First-principles data

When PtPd3Ge2Si2 (Pm) (+2.25% shear, axes [010] and [001]) is calculated with MACE-MPA-0 (machine-learned potential), the strain energy per atom is 1.328 meV atom⁻¹ and the stress in shear is 1.207 GPa. We ran GGA-PBEsol on wurtzite AlAs (P63mc) (+1.5% shear strain between [0001] and [11-20]) and found that its strain energy per atom is 0.499 meV atom⁻¹ and its stress in shear is 0.466 GPa. When delafossite AgInO2 (R-3m) (+1% (0001) biaxial strain, out-of-plane dimension fixed) is calculated with GGA-PBEsol, the strain energy per atom is 2.009 meV atom⁻¹ and the average in-plane stress (σxx + σyy)/2 (tensile > 0) is 2.361 GPa. We ran PET-MAD-S 1.6 (machine-learned potential) on tetragonal BaTiO3 (P4mm) (+1.5% biaxial strain in the (001) plane) and found that its strain energy per atom is 5.175 meV atom⁻¹ and its average in-plane stress (σxx + σyy)/2 (tensile > 0) is 4.227 GPa. We ran EAM (force field) on PdAu3 (I4/mmm) (+0.75% uniaxial strain along [001]) and found that its strain energy per atom is 0.144 meV atom⁻¹ and its uniaxial stress σ (positive in tension) is 0.382 GPa. We ran r2SCAN+rVV10 on MgSO (R3m) (under biaxial strain of +0.8% in the (0001) plane) and found that its strain energy per atom is 0.604 meV atom⁻¹ and its average in-plane stress (σxx + σyy)/2 (tensile > 0) is 1.112 GPa. When In4AlP2Sb3 (Imm2) (under biaxial strain of +1% in the (001) plane) is calculated with GGA-PBEsol, the strain energy per atom is 1.280 meV atom⁻¹ and the average in-plane stress (σxx + σyy)/2 (tensile > 0) is 0.694 GPa. When GeSb2S4 (R3m) (+4.5% uniaxial strain along [11-20], other dimensions held) is calculated with DFT-LDA, the strain energy per atom is 14.10 meV atom⁻¹ and the uniaxial stress σ (positive in tension) is 4.483 GPa. We ran r²SCAN on Ge2SSe3 (C2) (+1.6% strain applied along the [001] axis) and found that its strain energy per atom is 0.503 meV atom⁻¹ and its uniaxial stress σ (positive in tension) is 0.375 GPa. We ran GGA-PBE on In2GaAlN4 (Pm) (+1% biaxial strain in the (010) plane) and found that its strain energy per atom is 2.469 meV atom⁻¹ and its average in-plane stress (σxx + σyy)/2 (tensile > 0) is 2.963 GPa. We ran GGA-PBE on 2H-SiC (P63mc) (+1% biaxial strain in the (0001) plane) and found that its strain energy per atom is 3.577 meV atom⁻¹ and its average in-plane stress (σxx + σyy)/2 (tensile > 0) is 5.606 GPa. We ran GGA-PBEsol on MgHf2O5 (Cmcm) (-2.4% strain applied along the [010] axis) and found that its strain energy per atom is 4.963 meV atom⁻¹ and its uniaxial stress σ (positive in tension) is -4.865 GPa. When HfZr2NbO8 (Pmm2) (+0.8% strain applied along the [001] axis) is calculated with GGA-PBE, the strain energy per atom is 0.439 meV atom⁻¹ and the uniaxial stress σ (positive in tension) is 1.816 GPa. When CuNi4FeS8 (F-43m) (+2% uniaxial strain along [111]) is calculated with PET-OMAD-S (machine-learned potential), the strain energy per atom is 2.142 meV atom⁻¹ and the uniaxial stress σ (positive in tension) is 2.383 GPa. When orthorhombic MgSiN2 (Pna21) (+2.4% uniaxial strain along [010], other dimensions held) is calculated with PBE+D3(BJ), the strain energy per atom is 5.725 meV atom⁻¹ and the uniaxial stress σ (positive in tension) is 7.244 GPa. When MgZnO2 (P3m1) (-1.6% uniaxial strain along [11-20]) is calculated with PET-OMAD-S (machine-learned potential), the strain energy per atom is 1.150 meV atom⁻¹ and the uniaxial stress σ (positive in tension) is -1.944 GPa.